DFT results

## MnFeLa2O6 (Fm-3m)
PET-OMat-S (machine-learned potential) results
bulk modulus: 113 GPa